At the PBEsol level, the (001) surface of Ag (space group Fm-3m) (12.2 Å film) shows an E_vac − EF of 4.39 eV. Experiment gives it a work function of 4.64 eV (fcc, single crystal, (001) face).

At the PBE level, the (010) surface of cotunnite-type CaH2 (space group Pnma) (7.1 Å film) (remark: doubtful: it includes the strain energy of another functional's geometry) shows a specific surface energy of 0.64 J/m^2.